DFT results

crystal  symmetry  system  functional  longitudinal elastic modulus (AMSET input) [GPa]
Mg5Te4S  I-4  temperature: 900, bands: hse06, carriers: electrons, doping: 19  strained cells' stresses (r²SCAN+rVV10)  62
LiGe3SbTe5  R3m  temperature: 600, bands: hse06, carriers: holes, doping: 19  strained cells' stresses (r²SCAN+rVV10)  66
Li2SiS3  Cmc21  -  strained cells' stresses (r²SCAN)  65
SnP2Se3S3  R3  -  strained cells' stresses (r²SCAN+rVV10)  44